Calculated properties

Task: estimate the DFT (r2SCAN) result for the recoil ejection of Br from the surface of surface obtained by adding 9.1 Br atoms per nm² to bare Cu(111) (kick along the outward normal to the Br atom, which has 1 Br-Cu bond to the surface and is outermost, 0.66 nm² cell at 0 K).
Answer: r(Br–Cu) of the bond to the substrate prior to the kick 2.29 Å, net Bader charge of the kicked bromine atom prior to recoil -0.52 e and avg. Bader charge (bonded Cu neighbors, pre-kick) 0.53 e